Computed values

ordered Hg0.5Zn0.5Se (space group I-42d, #122), native Se interstitial / r2SCAN+rVV10 with HSE06 band edges / unpaired electron count at charge +2: 0.00 / unpaired electron count at charge +1: 1 / unpaired electron count at charge 0: 0.00
rutile tin dioxide, migration of the Y_Sn–V_Sn pair, net charge -5 / DFT (r2SCAN) (remark: r2SCAN's barrier changed by -0.40 eV from the smaller supercell to the larger, so it may not be converged in the cell's size; The guest and the vacancy have formal charges of one sign, so they may repel, and be kept together only by the definition; this method missed its lab check) / migration energy E_m for 3D transport: 2.52 eV
Hg2 Mg1 Te3(010) slab (space group Cc, #9), MgHgTe2 termination above MgHgTe2, from the bulk band edges / hybrid DFT (HSE06) / ionisation energy: 5.64 eV
baddeleyite-type hafnium oxide, Ti substituting for Hf paired with a N interstitial defect / DFT (r2SCAN) (remark: Ti_Hf–N_i can rearrange into a lower defect) / trap level E_t − E_v (3+/2+): 0.55 eV / trap level E_t − E_v (2+/+): 1.08 eV / trap level E_t − E_v (+/-): 1.87 eV
In2 Mg1 N2(10-11) slab (space group R-3m, #166), In termination above N / DFT (r2SCAN) / vertical relaxation of surface indium (negative towards the centre of the slab): 0.38 Å
K2HfF6 (space group Fm-3m), (110) surface, ending in 2 F over K2HfF2, from the bulk band edges / hybrid DFT (HSE06) / ionisation energy: 10.44 eV
wurtzite gallium nitride (space group P63mc, #186), Cd substituting for Ga paired with a Be interstitial defect / hybrid DFT (HSE06) (remark: shallow levels aren't counted) / sole stable charge state q: 1 e
Cl2 Cu3 O4 Sr2(001) slab (space group I4/mmm, #139), a half layer of Cl termination above Sr / DFT (r2SCAN) / surface energy σ: 0.48 J m-2
Suzuki phase Na6CdCl8, H interstitial defect / hybrid DFT (HSE06) / trap level E_t − E_v (+/-): 3.67 eV / trap depth E_c − E_t (+/-): 1.93 eV
Cu1 Dy3 Ge1 Se7 (space group P63, #173), Dy-site vacancy / hybrid DFT (HSE06) (remark: 4f levels left out) / trap level E_t − E_v (2-/3-): 0.86 eV / trap depth E_c − E_t (2-/3-): 1.18 eV
Ge1 Mn1 O4(100) slab (space group Cmmm, #65), O termination above MnGeO2 / r2SCAN+U / E − E_VBM of occupied surface states: 0.21 eV / unoccupied surface-state position below the conduction band edge: 0.52 eV / mean in-plane tensile surface stress: 0.7 N/m
Ba2TeF2 (space group I4/mmm), (103) surface, ending in F over Ba, from the bulk band edges / r2SCAN+rVV10 / electron affinity χ: 1.21 eV
Cl5 Ge1 Na1 Sn1 (space group C2/c, #15) / r2SCAN+rVV10 / shortest Ge–Cl distance: 2.31 Å / shortest Sn–Cl distance: 2.49 Å / shortest Na–Cl distance: 2.71 Å
Cu2CoSiO5 (space group C2/m), (001) surface, ending in Cu over 2 O and, on the other side, ending in O over 2 Cu / r2SCAN+U / avg. surface energy γ_s: 0.79 J m-2 / unoccupied surface-state position below the conduction band edge: 0.66 eV / average isotropic surface stress (positive = tensile): 0.4 N/m
Bi0.875La0.125VO4 (space group I41/amd, #141), random alloy / hybrid DFT (HSE06) / E_g to the CB edge at the BZ-boundary k-point (0.5, 0, 0.5): 4.01 eV / E_c(Γ) − E_VBM: 4.28 eV
Rb2(C6HO4Cl2)2(C6H2O4Cl2)·6H2O (space group P-1), N on O's site, site 2i at 0.11 0.37 0.54, in equilibrium with the phases into which the crystal would decompose / r2SCAN+rVV10 with HSE06 band edges (remark: further charges may be stable) / formation energy in the -1 charge state with the Fermi level at the valence band maximum: 2.38 eV
Lu2Si2O7 (lutetium pyrosilicate) (space group C2/m, #12), H interstitial defect / hybrid DFT (HSE06) / trap level E_t − E_v (+/-): 4.36 eV / trap depth E_c − E_t (+/-): 2.18 eV
alpha-titanium nitride bromide, Ti-site vacancy, in equilibrium with the phases into which the crystal would decompose / r2SCAN+rVV10 with HSE06 band edges / formation energy ΔE_f with the Fermi level at the center of the bandgap: 5.04 eV
GeAs2-type silicon diphosphide, P-site vacancy, site 4g at 0.17 0.3 0 / hybrid DFT (HSE06) (remark: further charges may be stable) / trap level E_t − E_v (+/0): 0.47 eV / donor ionization energy (+/0): 1.41 eV / acceptor ionization energy (0/-): 1.07 eV / trap depth E_c − E_t (0/-): 0.81 eV
SrMoO4 (strontium molybdate) (space group P21/c, #14), N substituting for O, site 4e at 0.34 0.6 0.01 / r2SCAN with HSE06 band edges (remark: further charges may be stable) / ZPL (e⁻ capture at q = 0): 3.16 eV / relaxation energy for electron capture in charge state 0: 1.07 eV / average phonon energy ⟨ħω⟩ for electron trapping at a defect of charge 0: 64 meV / lower bound on the HR factor for electron capture at charge 0: 16.7 / classical ΔE_b for nonradiative electron capture at charge 0: 1.03 eV / emission maximum assuming radiative electron capture by a center of charge 0: 2.10 eV
N2 Si1 Ti3 (space group P63/mmc, #194), dilute Al solute / DFT (r2SCAN) (remark: it replaces Si) / dissolution energy at saturation: 0.11 eV / volume change: 2.7 Å³ per solute atom
Sr0.2Ba1.8CuO3 (space group Immm, #71), random alloy / DFT (r2SCAN) / mixing energy: 6.2 meV/atom / regular-solution interaction parameter: 0.206 eV per shared site / net spin moment m_s: 0.00 Bohr magnetons per atom / ρ_calc: 6.21 g/cm3 / excess volume relative to Vegard's law: 0.1 %
K4Ru(NO2)6 (potassium hexanitroruthenate(II)) (space group R-3, #148), (0001) surface plane, K termination above 3 O, from the bulk band edges / hybrid DFT (HSE06) / ionisation energy: 5.15 eV
ordered Mg0.75Zn0.25O (space group Pmmm, #47), Al substituting for Mg, site 1a at 0 0 0, in the growth that favours it most / r2SCAN with HSE06 band edges / formation energy in the +1 charge state with the Fermi level at the valence band maximum: -2.35 eV / formation energy in the 0 charge state with the Fermi level at the valence band maximum: 2.50 eV
Te2O3F2 (space group P-1), interstitial Te / hybrid DFT (HSE06) / acceptor ionization energy (0/-): 3.49 eV / trap depth E_c − E_t (0/-): 1.17 eV / trap level E_t − E_v (-/2-): 3.70 eV / trap depth E_c − E_t (-/2-): 0.96 eV / trap level E_t − E_v (2-/3-): 3.76 eV / trap depth E_c − E_t (2-/3-): 0.89 eV
Ba2 O5 Y2 (space group C2/m, #12), Ba-site vacancy / r2SCAN with HSE06 band edges (remark: further charges may be stable) / ZPL (e⁻ capture at q = -1): 3.22 eV / relaxation energy for electron capture in charge state -1: 0.94 eV / average phonon energy ⟨ħω⟩ for electron trapping at a defect of charge -1: 45 meV / lower bound on the HR factor for electron capture at charge -1: 21.2 / classical ΔE_b for nonradiative electron capture at charge -1: 1.38 eV / emission maximum assuming radiative electron capture by a center of charge -1: 2.28 eV
ZnZrNb2O8 (space group P2), Nb vacancy, site 1d at 0.5 0.89 0.5 / r2SCAN with HSE06 band edges (remark: further charges may be stable) / unpaired electron count at charge +3: 0.00 / unpaired electron count at charge +2: 1 / unpaired electron count at charge +1: 0.00 / unpaired electron count at charge 0: 1 / unpaired electron count at charge -1: 2 / unpaired electron count at charge -5: 0.00
Ag2 Au1 Mg2 Sc2 Zn1(001) slab (space group P-4m2, #115), AgAu termination above ScMg / DFT (r2SCAN) / work function: 4.21 eV
CuAu-ordered Ga0.5Al0.5N, Mg substituting for Ga / DD-RSH-CAM (remark: further charges may be stable) / acceptor ionization energy (0/-): 1.04 eV / trap depth E_c − E_t (0/-): 3.76 eV
ordered CuIn0.5Ga0.5O2 (space group P-3m1, #164), Mg substituting for Cu, in the growth that favours it most / r2SCAN with HSE06 band edges / formation energy in the +1 charge state with the Fermi level at the valence band maximum: 1.28 eV / formation energy in the 0 charge state with the Fermi level at the valence band maximum: 3.07 eV
hafnon (hafnium silicate), N substituting for O paired with Ti substituting for Hf / hybrid DFT (HSE06) (remark: N_O–Ti_Hf(+4) may not be converged; the host may rearrange around N_O–Ti_Hf(+4)) / trap level E_t − E_v (4+/3+): 0.86 eV / trap depth E_c − E_t (4+/3+): 6.38 eV
Ca1 S4 Sc2 (space group Pnma, #62), Mg substituting for Sc, site 4c at 0.06 0.25 0.39 / hybrid DFT (HSE06) / trap level E_t − E_v (+/-): 0.24 eV / trap depth E_c − E_t (+/-): 2.03 eV